Computed values

| Crystal | Symmetry | Method | Result |
|---|---|---|---|
| orthorhombic perovskite thulium orthoferrite | - | r2SCAN+U | Tm 5d electron count per atom (filled states) 1.2; centroid of the occupied Tm 5d PDOS (E_VBM = 0) -3.19 eV; Fe 3d electron count per atom (filled states) 5.7; centroid of the occupied Fe 3d PDOS (E_VBM = 0) -5.43 eV; O 2p electron count per atom (filled states) 5.1; centroid of the occupied O 2p PDOS (E_VBM = 0) -2.54 eV |
| Cs2Rb3KH6 | C2/m, #12 | r2SCAN+rVV10 | Cs 5p electron count per atom (filled states) 6.0; centroid of the occupied Cs 5p PDOS (E_VBM = 0) -8.27 eV; Rb 4p electron count per atom (filled states) 6.0; centroid of the occupied Rb 4p PDOS (E_VBM = 0) -10.64 eV; K 3p electron count per atom (filled states) 6.0; centroid of the occupied K 3p PDOS (E_VBM = 0) -13.41 eV |